Calculated properties

* Ag-Zn-Ga compound Ag2Zn3Ga2 (C2/m), (001) surface plane, 19.6-Å-thick slab: GGA-PBEsol E_vac − EF 4.4 eV
* PdNiTe (palladium nickel telluride) (Pnma), (010) surface plane, 7.5-Å-thick slab: HSE E_vac − EF 4.9 eV
* CoNiAs (cobalt nickel arsenide) (P-62m), (10-10) surface plane, 5.2-Å-thick slab: SG4 E_vac − EF 4.7 eV
* Ru4FeGa5 (P4/mmm), (110) surface, 4.2 Å film: GGA-PBEsol E_vac − EF 4.7 eV
* W-Fe-Ni compound WFe2Ni (I-4m2), (100) surface plane, 7.2-Å-thick slab: HSE E_vac − EF 4.5 eV
* Ti-Co-Al compound TiCoAl (I4mm), (100) surface plane, 8.5-Å-thick slab: HISS E_vac − EF 3.7 eV
* Ca-Zn-In compound Ca5ZnIn4 (P4/mmm), (110) surface plane, 8.0-Å-thick slab: r2SCAN+SOC (remark: doubtful: the cells may differ in a second way, such as a distortion that only some of them made, so their differences needn't come from the stated change) E_vac − EF 3.5 eV
* Au5In2Sb2 (gold indium antimonide) (P-3m1), (11-20) surface plane, 8.2-Å-thick slab: GGA-PBEsol (remark: doubtful: the cells may differ in a second way, such as a distortion that only some of them made, so their differences needn't come from the stated change) E_vac − EF 4.4 eV
* V-Ni compound VNi5, (110) surface slab, film thickness ~9 Å, {311}-oriented with respect to the parent cubic axes, Cu in place of the outermost Ni: HSE E_vac − EF 4.4 eV
* VNi8 (I4/mmm), (101) surface, 9.4 Å film: GGA-PBEsol E_vac − EF 4.9 eV
* Ti-Pt compound TiPt (P4/mmm), (110) surface plane, 17.7-Å-thick slab: HSE E_vac − EF 4.3 eV
* kotulskite (PdTe), (10-10) surface plane, 10.8-Å-thick slab: SCAN+rVV10 E_vac − EF 4.9 eV
* Rh-Cu compound Rh8Cu (I4/mmm), (110) surface plane, 22.6-Å-thick slab: r2SCAN+SOC E_vac − EF 5.1 eV
* Cr3C2 (R-3c), (0001) surface, 4.5 Å film: GGA-PBEsol E_vac − EF 5.6 eV
* Pd-Au compound Pd3Au4 (Immm), (010) surface plane, 5.9-Å-thick slab: r²SCAN E_vac − EF 5.1 eV
* AuBi2F12 (gold bismuth fluoride) (P-1), two-dimensional structure, 2L: optB88-vdW (remark: doubtful: the cells may differ in a second way, such as a distortion that only some of them made, so their differences needn't come from the stated change) E_vac − EF 9.9 eV
* Nb-Ni compound Nb6Ni7 (R-3m), (10-11) surface plane, 12.4-Å-thick slab: GGA-PBEsol E_vac − EF 4.2 eV
* BeSe (beryllium selenide), arsenic incorporated on the selenium sublattice in a sheet, 12.5% As substitution: GGA-PBEsol (remark: doubtful) E_vac − EF 5.4 eV
* HfPt2Au (P4/mmm), (110) surface, 12.2 Å film: HSE12 E_vac − EF 4.9 eV
* Y-Co-Ag compound Y4CoAg (C2/c), (100) surface plane, 12.2-Å-thick slab: HISS E_vac − EF 2.8 eV
* ZrMnGe2 (P4/nmm), (100) surface, 11.2 Å film: GGA-PBEsol E_vac − EF 4.3 eV
* YTe2 (yttrium telluride), (100) surface slab, thickness: approx. 11 Å: r²SCAN E_vac − EF 5.3 eV
* Mg-Zr-Pt-Ag compound MgZrPtAg (F-43m), (110) surface plane, 4.6-Å-thick slab: DFT-LDA E_vac − EF 4.1 eV
* V-Mo-Mn compound V5MoMn4 (P4/mmm), (101) surface plane, 11.3-Å-thick slab: GGA-PBEsol E_vac − EF 4.1 eV
* Sr2AlO4 (strontium aluminum oxide) (I4/mmm), (001) surface plane, 12.4-Å-thick slab: HSE E_vac − EF 4.7 eV
* Sc3PdAl3Si2 (scandium palladium aluminum silicide) (P-62m), (10-10) surface plane, 11.4-Å-thick slab: r²SCAN E_vac − EF 3.3 eV
* ErPd2Si2 (erbium palladium silicide) (I4/mmm), (100) surface plane, 8.2-Å-thick slab: GGA-PBEsol E_vac − EF 4.2 eV
* Ti2TaNi2Al5 (P4/mbm), (100) surface, 17.2 Å film: GGA-PBEsol E_vac − EF 4.1 eV
* La-Pd-Ga compound La2PdGa10 (I4/mmm), (101) surface plane, 12.9-Å-thick slab: HSE E_vac − EF 4.1 eV
* CrP2 (chromium phosphide), (100) surface slab, approx. thickness 7 Å, W instead of the outermost Cr: r²SCAN E_vac − EF 4.6 eV
* SrRh2As2 (strontium rhodium arsenide) (P21/c), (001) surface plane, 16.7-Å-thick slab: GGA-PBEsol E_vac − EF 4.2 eV
* Ti-In compound Ti3In2, (10-11) surface slab, film thickness ~8 Å, {411}-oriented with respect to the parent cubic axes, Al in place of the outermost In: MGGAC (remark: doubtful) E_vac − EF 4.2 eV